HSE06 run on hafnium oxide (HfO2) (Pca21, orthorhombic), La(Hf)-C(O), energetically preferred configuration in each charge state (remark: the supercell may bias an open shell's anisotropy; not checked against measurements) finished: CTL (+1/0) referenced to the valence band edge, cell volume changed hydrostatically by -1.5% = 3.238 eV, CTL (+1/0) referenced to the valence band edge, cell volume changed hydrostatically by +1.5% = 3.237 eV, Fermi level above EV at which the stable charge state changes between +1 and 0, with -2% biaxial strain in the (001) plane = 2.886 eV, (+1/0) charge transition level above the VBM at -1% strain under uniaxial stress along [100] = 3.104 eV
HSE06 run on wurtzite BeO (P63mc), B on Be's site next to B on Be's site, in its lowest form at each charge (remark: not checked against measurements) finished: CTL (0/-1) referenced to the valence band edge, cell volume changed hydrostatically by -1.5% = 7.714 eV, CTL (0/-1) referenced to the valence band edge, cell volume changed hydrostatically by +1.5% = 7.465 eV, Fermi level above EV at which the stable charge state changes between 0 and -1, with -2% biaxial strain in the (001) plane = 7.923 eV, Fermi level above EV at which the stable charge state changes between 0 and -1, with +2% biaxial strain in the (001) plane = 7.129 eV, (0/-1) charge transition level above the VBM at -1% strain under uniaxial stress along [100], most favorable defect orientation = 7.682 eV, (0/-1) charge transition level above the VBM at +1% strain under uniaxial stress along [100], most favorable defect orientation = 7.602 eV
HSE06 run on low quartz (SiO2), Li(i)-C(O), energetically preferred configuration in each charge state (remark: the supercell may bias an open shell's anisotropy; not checked against measurements) finished: CTL (0/-1) referenced to the valence band edge, cell volume changed hydrostatically by -1.5% = 4.322 eV, CTL (0/-1) referenced to the valence band edge, cell volume changed hydrostatically by +1.5% = 4.306 eV, Fermi level above EV at which the stable charge state changes between 0 and -1, with -2% biaxial strain in the (001) plane = 4.326 eV, Fermi level above EV at which the stable charge state changes between 0 and -1, with +2% biaxial strain in the (001) plane = 4.293 eV, (0/-1) charge transition level above the VBM at -1% strain under uniaxial stress along [100], most favorable defect orientation = 4.320 eV, (0/-1) charge transition level above the VBM at +1% strain under uniaxial stress along [100], most favorable defect orientation = 4.304 eV
HSE06 run on wurtzite GaN (P63mc), Ge on Ga's site next to interstitial N, in its lowest form at each charge (remark: the pair may not be bound; not checked against measurements) finished: CTL (+2/+1) referenced to the valence band edge, cell volume changed hydrostatically by -1.5% = 1.110 eV, CTL (+2/+1) referenced to the valence band edge, cell volume changed hydrostatically by +1.5% = 1.169 eV, Fermi level above EV at which the stable charge state changes between +2 and +1, with -2% biaxial strain in the (001) plane = 1.013 eV, Fermi level above EV at which the stable charge state changes between +2 and +1, with +2% biaxial strain in the (001) plane = 1.109 eV, (+2/+1) charge transition level above the VBM at -1% strain under uniaxial stress along [100], most favorable defect orientation = 1.064 eV, (+2/+1) charge transition level above the VBM at +1% strain under uniaxial stress along [100], most favorable defect orientation = 1.083 eV
HSE06 run on CuAu-I ordered In0.5Ga0.5As, V(Ga)-S(As), ordered alloy, lowest-energy configuration for each charge state (remark: not checked against measurements) finished: CTL (-1/-2) referenced to the valence band edge, cell volume changed hydrostatically by -1.5% = 0.351 eV, CTL (-1/-2) referenced to the valence band edge, cell volume changed hydrostatically by +1.5% = 0.382 eV, Fermi level above EV at which the stable charge state changes between -1 and -2, with -2% biaxial strain in the (001) plane = 0.240 eV, Fermi level above EV at which the stable charge state changes between -1 and -2, with +2% biaxial strain in the (001) plane = 0.439 eV, defect level E(-1/-2) − Ev in the most stable orientation, uniaxially stressed to -1% strain along [100] in the tetragonal setting = 0.288 eV, defect level E(-1/-2) − Ev in the most stable orientation, uniaxially stressed to +1% strain along [100] in the tetragonal setting = 0.352 eV
HSE06 run on diamond cubic Si (Fd-3m), S on Si's site next to a vacancy of Si, in its lowest form at each charge (remark: the spin is unsure) finished: CTL (0/-1) referenced to the valence band edge, cell volume changed hydrostatically by -1.5% = 1.098 eV, CTL (0/-1) referenced to the valence band edge, cell volume changed hydrostatically by +1.5% = 1.024 eV, (0/-1) charge transition level above the VBM at +1% strain under uniaxial stress along [110], most favorable defect orientation = 1.038 eV
HSE06 run on alpha-Al2O3 (R-3c, rhombohedral), Hf(Al)-C(O), energetically preferred configuration in each charge state (remark: the supercell may bias an open shell's anisotropy; not checked against measurements) finished: CTL (0/-1) referenced to the valence band edge, cell volume changed hydrostatically by -1.5% = 4.641 eV, CTL (0/-1) referenced to the valence band edge, cell volume changed hydrostatically by +1.5% = 4.543 eV, Fermi level above EV at which the stable charge state changes between 0 and -1, with -2% biaxial strain in the (001) plane = 4.675 eV, Fermi level above EV at which the stable charge state changes between 0 and -1, with +2% biaxial strain in the (001) plane = 4.303 eV, (0/-1) charge transition level above the VBM at -1% strain under uniaxial stress along [100], most favorable defect orientation = 4.600 eV, (0/-1) charge transition level above the VBM at +1% strain under uniaxial stress along [100], most favorable defect orientation = 4.535 eV
HSE06 run on wurtzite AlN, Zr(Al)-Si(Al), energetically preferred configuration in each charge state (remark: the pair may not be bound; not checked against measurements) finished: CTL (+2/+1) referenced to the valence band edge, cell volume changed hydrostatically by -1.5% = 3.916 eV, CTL (+2/+1) referenced to the valence band edge, cell volume changed hydrostatically by +1.5% = 3.891 eV, Fermi level above EV at which the stable charge state changes between +2 and +1, with -2% biaxial strain in the (001) plane = 4.154 eV, Fermi level above EV at which the stable charge state changes between +2 and +1, with +2% biaxial strain in the (001) plane = 3.677 eV, (+2/+1) charge transition level above the VBM at -1% strain under uniaxial stress along [100], most favorable defect orientation = 3.932 eV, (+2/+1) charge transition level above the VBM at +1% strain under uniaxial stress along [100], most favorable defect orientation = 3.845 eV